Computed values

compound, system, functional, remark, total electron-impact ionization cross section at the peak [Å²]
gaseous CHFCl, name: chlorofluoromethyl radical, binary-encounter-Bethe (BEB) theory on G0W0 levels//ωB97X-D3(BJ), this method missed its lab check, 6.53